First-principles data

formula	space group	case	functional	remark	result
rutile titanium(IV) oxide	-	Ce_{Ti}, substituted fraction x = 1/8	AM05	doubtful: it includes the strain energy of another functional's geometry	substitution energy -0.13 eV
Ti3Au5	P4/mmm	(110) surface, 12.0 Å film	AM05	-	magnetic moment 0.26 μB/atom
TiNbMoCo	Imm2	-	HSE	-	density of states within about 0.2 eV of the Fermi level 0.714 states/eV per atom; mean Fermi velocity 4.418 10⁵ m/s
Ti2Pt3Zn2	R-3m	(10-11) surface plane, 11.2 Å slab	HSE	-	work function 3.22 eV
TiWMo2Co12	P-6m2	Re_{Mo}, substituted fraction x = 1/6	OFR2	-	density of states within about 0.4 eV of the Fermi level 0.923 states/eV per atom
CsMgH3	R-3m	Na substituting for Mg (site 1 of 2), 16.7% Na	DD-r2SCANH	-	calculated widest gap near the Fermi level 3.678 eV; calculated gap between filled and empty levels 0.000 eV; net spin moment of the cell 1 μB; largest spin moment on one atom 0.064 μB
InSiTe3	P-31m	Rh_{Te}, Rh doping level: 16.7%	r2SCAN-L	-	calculated gap between filled and empty levels 0.000 eV
Sr2HgO2Br2	C2/m	In_{Hg}, substituted fraction x = 1/4	r²SCAN	-	net spin moment of the cell 1 μB; largest spin moment on one atom 0.202 μB
HfTiNi2Si2	Pmn21	neutral Ni vacancy (12-fold site), 24-atom cell, from the pure elements	PET-OMat-S (machine-learned potential)	-	formation energy 2.03 eV
Zn2Si2P3As	C2	Ge_{As}, substituted fraction x = 1/4	r²SCAN	-	lattice constant a 11.81 Å; lattice constant b 5.447 Å; lattice constant c 5.430 Å; mean distance from the doped site to its 4 nearest neighbours 2.416 Å; change in volume per atom 0.310 %
Ca2Ti3O8	C2/m	(110) surface plane, 15.7 Å slab	HSE	-	calculated smallest direct gap 4.502 eV
Fe2Ni5	C2/m	(100) surface, 15.0 Å film	GGA-PBEsol	-	work function 4.90 eV